Calculated properties

* ScZr2TaO8 in P-1, #2: r²SCAN D_calc 6.83 g cm⁻³, energy above the convex hull of competing phases 38 meV per atom, atomisation energy per atom 7.41 eV/atom
* MgHfAlB6 in P6mm: r²SCAN r2SCAN resistivity of a square wire of width 8 nm at 300 K 26.5 micro-ohm cm
* ditellurium pentoxide in P21, #4: HSE06+D3 calculated Eg (direct) 3.68 eV, calculated band gap with SOC 3.40 eV, D_calc 5.85 g cm⁻³, energy above the convex hull of competing phases 1 meV per atom [measured: density 5.69 g/cm³]
* Ti4NbN4 in I4/m, #87, spin-orbit: if heavy: anisotropic Eliashberg theory in r²SCAN anisotropic Eliashberg Tc (r2SCAN, with any spin-orbit correction) 3.2 K
* Cs2Au5In8 in R-3m: r²SCAN D_calc 8.19 g cm⁻³, energy above the convex hull of competing phases 31 meV per atom, atomisation energy per atom 2.82 eV/atom, electronic DOS g(EF) 0.29 per eV per atom
* Ga2Ti6O13 in C2/m, #12: r²SCAN magnetic moment 0.0 μB per atom
* Cs3VSe4 in Pnma, #62: r²SCAN modulus of rigidity (G) 5 GPa, modulus of elasticity in tension 14 GPa
* La4Sn5Ge2 in P2/m, #10: r²SCAN D_calc 6.85 g cm⁻³, energy above the convex hull of competing phases 6 meV per atom, atomisation energy per atom 4.38 eV/atom, electronic DOS g(EF) 0.39 per eV per atom